Calculated properties

## TS2 of the aqueous Si(OSiH3)2(OH)-OSiH3 + H2O reaction assisted by H2SO4 (Si–O cleavage, cluster model of SiO2), 3 further explicit waters, etchant at 1 mol/L, its parts already together, associative path; at this point: H transfer
B3LYP-D4/C-PCM results
Si-O bond distance (bond to the leaving group): 1.840 Å
imaginary frequency (absolute value): 528 1/cm

## third intermediate in the aqueous cleavage of the Si-O bond of Si(NH2)2(OH)-OSiH3 (a cluster model of silicon oxynitride) by water, 3 further explicit waters, in pure water, associative path; at this point: adduct
B3LYP-D4/C-PCM results
Si-O bond distance (bond to the leaving group): 1.747 Å

## fifth transition state in the aqueous cleavage of the Si-O bond of Si(OH)3-OB(OH)3⁻ (a cluster model of borosilicate glass) by HF with H3O⁺, 3 further explicit waters, etchant at 1 mol/L, its parts already together, associative path; at this point: Si-O breaks
B3LYP-D4/C-PCM results
Si-O bond distance (bond to the leaving group): 2.234 Å
imaginary frequency (absolute value): 138 1/cm

## the third intermediate in the aqueous cleavage of the Si-O bond of SiF3-OSi(OH)3 (a cluster model of SiO2) by HO2⁻ (keeping its O-O bond), 3 further explicit waters, etchant at 1 mol/L, associative path; at this point: adduct
B3LYP-D4/C-PCM results
Si-O bond distance (bond to the leaving group): 1.705 Å

## first intermediate in the aqueous cleavage of the Si-O bond of Si(OSiH3)2Cl-OSiH3 (a cluster model of SiO2) by water, 3 further explicit waters, in pure water, associative path; at this point: adduct
B3LYP-D4/C-PCM results
Si-O bond distance (bond to the leaving group): 1.628 Å

## third transition state in the aqueous cleavage of the Si-O bond of SiF3-OSi(CH3)3 (a cluster model of a silylated oxide or low-k film) by acid hydrolysis with H3O⁺, 3 further explicit waters, etchant at 1 mol/L, associative path; at this point: H transfer
B3LYP-D4/C-PCM results
Si-O bond distance (bond to the leaving group): 1.700 Å
imaginary frequency (absolute value): 393 1/cm

## the third transition state in the aqueous cleavage of the Si-O bond of Si(OH)2-O in the ring Si(OH)2O(Si(OH)2O) (a cluster model of strained SiO2) by H3PO4, 3 further explicit waters, etchant at 1 mol/L, associative path; at this point: Si-O breaks and 3 H transfers
B3LYP-D4/C-PCM results
Si-O bond distance (bond to the leaving group): 1.916 Å
imaginary frequency (absolute value): 554 1/cm

## product complex that precedes separation into CH3OH and Si(OSiH3)3(OCH2CH3) in the vapor-phase CH3CH2OH + Si(OCH3)(OSiH3)3 reaction, singlet; second reactant: a molecular model of a methoxy group; surface modeled: silica
ωB97X-D3(BJ) results
Si–O separation for the bond created by the reaction: 1.64 Å
Si–O Mayer BO (bond made in the reaction): 1.14

## second transition state in the aqueous cleavage of the Si-O bond of SiH2(OH)-OSiH3 (a cluster model of hydrogen silsesquioxane) by H3PO4, 3 further explicit waters, etchant at 1 mol/L, associative path; at this point: Si-O breaks and H transfer
B3LYP-D4/C-PCM results
Si-O bond distance (bond to the leaving group): 1.901 Å
imaginary frequency (absolute value): 462 1/cm

## second transition state in the aqueous cleavage of the Si-O bond of SiF3-OSi(CH3)3 (a cluster model of a silylated oxide or low-k film) by H3PO4, 3 further explicit waters, etchant at 1 mol/L, associative path; at this point: Si-O forms
B3LYP-D4/C-PCM results
Si-O bond distance (bond to the leaving group): 1.671 Å
imaginary frequency (absolute value): 56 1/cm
forming Si–O bond distance: 2.869 Å
angle of the bond being formed to the leaving-group bond: 75 °

## first transition state in the aqueous cleavage of the Si-O bond of SiF3-OPO(OH)2 (a cluster model of phosphosilicate glass) by OH⁻, 3 further explicit waters, etchant at 1 mol/L, associative path; at this point: Si-O forms and H transfer
B3LYP-D4/C-PCM results
Si-O bond distance (bond to the leaving group): 1.606 Å
imaginary frequency (absolute value): 169 1/cm
forming Si–O bond distance: 2.311 Å
angle of the bond being formed to the leaving-group bond: 82 °

## third intermediate in the aqueous cleavage of the Si-O bond of SiF3-OGe(OH)3 (a cluster model of SiGe's oxide) by HF with H3O⁺, 3 further explicit waters, etchant at 1 mol/L, its parts already together, associative path; at this point: adduct
B3LYP-D4/C-PCM results
Si-O bond distance (bond to the leaving group): 1.882 Å